Computed values

r²SCAN+rVV10 predicts that an N atom (bonded to 2 C and Hf; accepting an H bond from O; one of 2 alike) of intact adsorbed HfCp(NMe2)3 on hydroxylated monoclinic HfO2 (-111) facet with 2.3 terminal OH and 2.3 μ-OH groups per nm² (coverage 0.76 per nm²) has a shortest N–C bond of 1.45 Å, a N-C bond length (max) of 1.46 Å, a bond length d(N-Hf) of 2.05 Å, a H···acceptor distance of the hydrogen bond accepted from O of 2.12 Å and a height z (z = 0 at the top heavy atom of the adsorbate-free surface) of 2.2 Å.
PBE0-D3(BJ) gives the gas-phase reaction Ge(OMe)4 + H2O → Ge(OH)(OMe)3 + MeOH a magnitude of the imaginary vibrational frequency at the first-order saddle point of 855 cm^-1, a length of the O-H bond being cleaved at the first-order saddle point of 1.266 Å, a length of the Ge-O bond being cleaved at the first-order saddle point of 1.965 Å, a dTS(O-H), forming bond of 1.151 Å and a dTS(Ge-O), forming bond of 1.992 Å.
rev-vdW-DF2//r²SCAN+rVV10 predicts that the reaction O-H* + Ru(EtCp)2 → O-Ru(EtCp)* + EtCpH (Ru(EtCp)2 = bis(ethylcyclopentadienyl)ruthenium) at a full inhibitor layer of ethanol (bound by EtOH + OH* → C2H5O* + H2O; 4.7 per nm²), less one molecule per cell, on amorphous Ta2O5 with 4.7 OH/nm² (1.27 nm² cell) (remark: not checked against measurements; one patch of a glass that a learned potential made; the slab has a lower form) has an adsorbed-product state energy with respect to the isolated reactants of 0.72 eV and a ΔE_rxn (separated reactants → separated products) of 1.34 eV.
DFT-r2SCAN gives Ta (Im-3m) (under a constant hydrostatic pressure of 8 GPa, in tension along [100], other stresses relaxed, stress and strain counted from the hydrostatic state) (remark: not checked against measurements) an ideal tensile strength (ITS, first local maximum in true stress) of 15.8 GPa and an engineering tensile strain at peak stress of 16.5 %.
DFT (LDA) gives polar Pca2₁ ZrO2 with cation-site fractions of 6.25% Sr and 6.25% Mo (stress-free, one quasi-random Zr28Sr2Mo2O64 cell, single domain, axis 1 the long one and 3 along the polarization as counted from fluorite) (remark: not checked against measurements; functionals disagree widely) a d33,f piezo coefficient of a clamped thin film (c-axis direction) of -7.15 pm/V.
rev-vdW-DF2 on r²SCAN+rVV10 geometries predicts that the reaction B-O + HF → B-F + H-O of one molecule with one B-O bond in borophosphosilicate glass with a 3:2:14 molar ratio of boron to phosphorus to silicon (model composition Si28B6P4O75) (at one 1.35 Å bond picked as typical, with the attacked B bonded to 3 O, and the leaving O to 1 B and 1 Si at an angle of 142° to the bond) (remark: barely checked against measurements; the glass is a bond-switching model; probably about 0.2 eV too low, to judge by coupled cluster on molecules; the highest of 2 saddles) has a TS energy (relative to the isolated molecule and bare glass) of 0.79 eV and a transition-state energy above the molecule's lowest state beside the bond of 1.19 eV.
r²SCAN+rVV10 gives AlCl3 adsorbed on a full inhibitor layer of butanethiol (bound by BuSH → C4H9S* + ½ H2; 6.1 per nm²), less one molecule per cell, on clean (111) surface of copper (1.48 nm² cell) (remark: not checked against measurements; the adsorbed precursor has a lower state, perhaps behind a barrier) a molecular adsorption energy (negative if bound) of -0.58 eV.
ωB97X-D3(BJ) gives gaseous BCl2(NMe2) (name: dichloro(dimethylamino)borane) a distance from the boron centre to a ligand chlorine atom of 1.772 Å, an interatomic distance d(B-N) of 1.388 Å, a θ(Cl–B–Cl) of 116 deg and a Cl–B–N angle of 122 deg.
DFT-r2SCAN gives In-substituted Si3Ge (P-4m2, 2.08% of Si atoms replaced, dopant density 7.5×10²⁰ cm⁻³) (ordered alloy, periodic array of neutral dopants, site beside 2 Si and 2 Ge, at the undoped r2SCAN lattice, site symmetry mm2, no spin-orbit coupling) (remark: not checked against measurements; another form is close in energy, and other methods may prefer it) an energy of the conduction valley at 0.33 of the way from Γ to Z relative to the band edge (undoped host) of 0.189 eV and a change on doping in the energy of the conduction valley at 0.33 of the way from Γ to Z relative to the band edge of 0.008 eV.
ωB97X-D3(BJ) predicts that gaseous InMeCl2 (name: dichloro(methyl)indium) has a zero point energy (ZPE) of 1.041 eV, a lowest harmonic vibrational frequency of 58 cm^-1 and a highest harmonic frequency ω_max of 3193 cm^-1.
scalar-relativistic PBE0 predicts that a single gas-phase pair of neutral Sc and Mn atoms (lowest electronic state found, relative to the separate atoms) (remark: not checked against measurements) has an interatomic potential at 0.5 Å of 996.2 eV, an interatomic potential at 0.6 Å of 528.8 eV, an interatomic potential at 0.7 Å of 283.7 eV, an interatomic potential at 0.8 Å of 159.8 eV, an interatomic potential at 0.9 Å of 93.53 eV and an interatomic potential at 1 Å of 56.06 eV.
HSE06 (partly with r²SCAN force constants) + T-matrix and Boltzmann transport gives the H_{i} defect in Si (charge -1, no free-carrier scattering, 1e20 defects/cm³, 300 K, relaxation-time approximation) (remark: the same calculation in r2SCAN missed its lab check on dopants that give free carriers; from a small supercell, whose images affect the defect strongly) a cut-off frequency below which phonon modes account for 50% of the lattice heat conduction of 1.9 THz and a Λph at 50% cumulative κph of 1300 nm.
PBEsol ΔSCF on r²SCAN+rVV10 geometries predicts that a surface O atom (bonded to H and Ga, and to Zr of the adsorbate; donating an H bond to O; 1.1 Å below the adsorbate-free surface's top heavy atom) beside intact adsorbed ZrCp(NMe2)3 on amorphous InGaZnO4 with 6.9 OH per nm² (coverage 0.86 per nm²) (remark: its lab check passed, but had no case like this; one small patch, and a learned potential made the glass; the surface is metastable, as it has a lower form; at best metastable, as a reacted form is lower) has an O 1s BE (vs. E_vac of the adsorbate-free surface, one-point calibration to experiment) of 536.29 eV and an O 1s BE shift from the substrate signal of 1.64 eV.
r²SCAN+rVV10 predicts that the Ti_2 cluster on H-terminated 4H-SiC(0001) (one H per top-layer Si atom) (lowest form found, including any reaction with the surface) (remark: it reacts with the surface, and a lower structure may well be missing) has a shortest intracluster Ti–Ti distance of 2.46 Å, a shortest adsorbate–H(surface) distance of 1.83 Å, a Q_Bader of the cluster of 2.41 e, a Hirshfeld-partitioned net spin moment on the supported cluster of 0.0 Bohr magnetons and a cluster adhesion energy referenced to the unrelaxed gas-phase cluster in its supported shape (positive means bound) of 4.58 eV.
r²SCAN+rVV10 with PBEsol's Born charges and ε∞ predicts that perovskite-phase BaTiO3 with Sn occupying 1 of the Ti sites in 8 formula units (stress-free, space group R3m, pseudocubic axes a ≤ b ≤ c, single domain at 0 K and fixed strain) (remark: this method missed its lab check; the cell is polar, so this may be a frozen ferroelectric's response) has a Tr(ε_static)/3 of 39.2, an εs along a of 39.2, a static permittivity εb of 39.2 and a static permittivity εc of 39.2.
DFT-r2SCAN predicts that H at an interstitial site in amorphous In-Ga-Zn oxide (In:Ga:Zn = 5:1:3 at. ratio) (mean over O sites bonded to 3 In) (remark: a learned potential made the glass; not checked against measurements) has an energy offset from the mean O site, q = +1 of -0.31 eV.